Simulation summary

Ru₂VTa [P4/mmm, No. 123], biaxially strained by -0.75% in the (001) plane | DFT-r2SCAN | unit cell dimension a: 2.921 angstrom | cell length c: 6.798 angstrom | calculated density: 12.42 g/cm³ | average nearest-neighbour interatomic distance: 2.610 angstrom | min. Ru–1NN distance: 2.540 angstrom | maximum first-shell Ru–neighbour separation r_max: 2.955 angstrom